Calculated properties

With r²SCAN+rVV10, we obtain for ScNb2O6 [#136] a crystallographic density Dx of 5.10 g/cm³, a decomposition energy (negative if stable) of 51 meV per atom, a cohesive energy Ec of 7.02 eV/atom and a DOS at EF of 0.20 per eV per atom.
With r²SCAN+rVV10, we obtain for Y3As2Te [P-3m1] a bulk elastic modulus of 78 GPa.